r2SCAN+rVV10 gives a top Ti atom (originally bonded to 4 O and 2 F) carrying 3 HCOO (the surface has 3 F fewer) on fluorinated anatase TiO2(101) at 10.3 F/nm² (surface unit cell of 1.16 nm²) a Bader partial charge on the titanium atom of 2.35 e, a net Bader charge of all ligands of -1.65 e, an outward displacement of the Ti atom of 0.72 angstrom, a shortest Ti-surface bond distance, d_min of 1.94 angstrom and a number of remaining Ti–surface bonds of 3.